[optB88-vdW] ZrNbCN in Pmm2: average DOS within approximately ±0.4 eV of the Fermi level = 0.337 states/eV per atom
[HSE06] K2NiPbN6O12 in Fm-3, neutral O vacancy, 44-atom cell, from the pure elements (remark: doubtful: it includes the strain energy of another functional's geometry): formation enthalpy = 2.54 eV
[r2SCAN] TiNiSi4 in C2/m, neutral Ti-on-Ni antisite defect, 36-atom cell, from the pure elements: formation enthalpy = 2.33 eV
[r2SCAN] hexagonal Ta2N in P-31m, substitutional O impurity at the N site (site 2 of 2), 1 in 9: unit-cell edge length a = 5.287 Å, unit-cell parameter c = 4.949 Å, avg. dopant–NN distance (6 neighbors) = 2.198 Å, relative change in mean atomic volume = 0.227 %
[PBEsol] BaMgAl3 in I-4m2, Li substituting for Mg, 1 in 9: substitution energy = 0.15 eV
[r2SCAN+D4] LaAuO3 in P2_1/m, neutral interstitial Cu, 30-atom cell: calculated energy gap between occupied and unoccupied states = 0.676 eV
[PBEsol] CaPt2AlGe in P4/nmm, neutral Ge-on-Al antisite defect, 30-atom cell: average DOS within approximately ±0.4 eV of the Fermi level = 0.520 states/eV per atom
[SevenNet-0 (machine-learned potential)] CsTiTe2 in C2/c: shear modulus (VRH average) = 3.08 GPa, VRH-averaged elastic modulus E = 8.52 GPa, ν_VRH = 0.382, v_L (polycrystal) = 1.976 km/s, polycrystalline transverse sound velocity = 0.863 km/s, θ_D^el = 82.36 K